Compound, Case, Functional, Remark, Result
"H/Ru(0001) (1 ML, fcc hollow)", "N atom (in a molecule with no bond to the surface; bonded to H, C and N) of intact adsorbed benzotriazole, surface concentration Γ = 0.99 nm⁻²", PBEsol ΔSCF on r2SCAN+rVV10 geometries, "not checked against measurements; a charge-transfer final state, so the main line may lie higher", "core-level N 1s binding-energy shift (relative to N bonded to H, C and N in gaseous benzotriazole, after adding the adsorbate-free surface's work function) -1.28 eV"
Si3N4 layer on the (111) surface of silicon, N atom (bonded to 3 Si at 1.74 to 1.82 Å; 3.4 Å from the defect's centre; 0.7 Å into the amorphous Si3N4 from the interface) at an N vacancy (charge -1; 1.2 Å into the amorphous Si3N4 from the interface) in a stack, PBEsol ΔSCF on HSE06 geometries, atoms' shifts narrowly missed their lab check; one small model of the interface, core-level N 1s binding-energy shift (relative to the same atom without the defect) -0.72 eV; initial-state part of the N 1s shift (relative to the same atom without the defect) -0.60 eV; final-state (screening) part of the N 1s shift (relative to the same atom without the defect) -0.12 eV
amorphous InGaZnO4 bearing 6.9 OH groups per square nanometer, "N atom (in C8H19N2Ta; bonded to C and Ta) of the adsorbed product of the step O-H* + O-Ta(NtBu)(NEt2)2* → (O)2Ta(NtBu)(NEt2)* + HNEt2 (earlier: Ta(NtBu)(NEt2)3 binds at O-H and loses NEt2 as HNEt2), surface concentration Γ = 0.86 nm⁻²", HSE06 ΔSCF on r2SCAN+rVV10 geometries, "not checked against measurements; one small patch, and a learned potential made the glass; the surface is metastable, as it has a lower form; the product may have lower forms", core-level N 1s binding-energy shift (relative to N bonded to C and Ta in gaseous Ta(NtBu)(NEt2)3) -0.73 eV
amorphous HfO2 and amorphous SiO2 between TiN(001) electrodes with 1.7 more O per nm², N atom (bonded to 1 H at 1.02 Å and 5 Ti at 2.13 to 2.29 Å; bonded to the added H; in the electrode's outer plane against the amorphous HfO2) at interstitial H (1.0 Å outside the electrode's outer plane against the amorphous HfO2) in a stack, LAK ΔSCF on r2SCAN geometries, "atoms' shifts narrowly missed their lab check; one small model of the interface; the stack has a lower, rebuilt form", core-level N 1s binding-energy shift (relative to the same atom without the defect) 0.90 eV
bare Cu(100), "N atom (in H3N2; bonded to H and N, and to 2 Cu of the surface) of the adsorbed product of the step N2H4 → NHNH2* + H* (N2H4 dissociates at a bond to H), coverage 0.99 per nm²", RPBE ΔSCF on r2SCAN+rVV10 geometries, not checked against measurements; the product may have lower forms, "core-level N 1s binding-energy shift (relative to N bonded to 2 H and N in gaseous N2H4, after adding the adsorbate-free surface's work function) -2.81 eV"
nitrided SiO2 on the 4H-SiC{0001} faces, N atom (bonded to 1 H at 1.03 Å and 3 Si at 1.91 to 1.95 Å; bonded to the added H; 0.8 Å into the 4H-SiC from the interface at the C face (000-1) of 4H-SiC) at interstitial H (charge +1; 0.2 Å into the amorphous SiO2 from the interface at the C face (000-1) of 4H-SiC) in a stack, r2SCAN ΔSCF on HSE06 geometries, atoms' shifts narrowly missed their lab check; one small model of the interface, core-level N 1s binding-energy shift (relative to the same atom without the defect) 2.69 eV
hydroxylated m-ZrO2(-111) slab with 4.5 bridge-bonded OH per nm² of surface, "N atom (in C4H13HfN2O; bonded to 2 C and Hf, and to Zr of the surface) of the adsorbed product of the step O-Hf(NMe2)3* + H2O → O-Hf(NMe2)2(OH)* + HNMe2 (earlier: Hf(NMe2)4 binds at O-H and loses NMe2 as HNMe2), surface concentration Γ = 0.75 nm⁻²", PBEsol ΔSCF on r2SCAN+rVV10 geometries, not checked against measurements; the product may have lower forms, core-level N 1s binding-energy shift (relative to N bonded to 2 C and Hf in gaseous Hf(NMe2)4) -0.30 eV
amorphous Ta2O5 bearing 4.7 OH groups per square nanometer, "N atom (in C4H12HfN2; bonded to 2 C and Hf; one of 2 alike) of the adsorbed product of the step O-H* + O-Hf(NMe2)3* → (O)2Hf(NMe2)2* + HNMe2 (earlier: Hf(NMe2)4 binds at O-H and loses NMe2 as HNMe2), surface concentration Γ = 0.79 nm⁻²", r2SCAN ΔSCF on r2SCAN+rVV10 geometries, "not checked against measurements; one small patch, and a learned potential made the glass; the surface is metastable, as it has a lower form; the product may have lower forms", core-level N 1s binding-energy shift (relative to N bonded to 2 C and Hf in gaseous Hf(NMe2)4) -0.36 eV; initial-state part of the N 1s shift (relative to N bonded to 2 C and Hf in gaseous Hf(NMe2)4) 0.39 eV; final-state (screening) part of the N 1s shift (relative to N bonded to 2 C and Hf in gaseous Hf(NMe2)4) -0.75 eV